Simulation summary

- aqueous cleavage of the Si-P bond of SiF3-PH2 (a cluster model of phosphorus-doped silicon) by F⁻, with 3 extra explicit water molecules and 1 M etchant, via an associative route: PBE0-D3(BJ)/SMD//B3LYP-D4 (remark: this method missed its lab check) Gibbs free energy barrier at 25 °C (largest rise from the reactants or any preceding minimum) 52.4 kJ mol⁻¹, log10 of the Eyring rate constant per bond (s⁻¹) at 25 °C and 1 M etchant 3.6
- the aqueous cleavage of the Si-Si bond of SiH2-SiH2 in the ring SiH2(SiH2)4 (a cluster model of amorphous silicon) by water, 3 further explicit waters, in pure water, direct path with no adduct: PBE0-D3(BJ)/SMD//B3LYP-D4 (remark: this method missed its lab check) Gibbs free energy barrier at 25 °C (largest rise from the reactants or any preceding minimum) 111.9 kJ mol⁻¹, log10 k (Eyring, per bond, k in s⁻¹, 25 °C, pure water) -6.8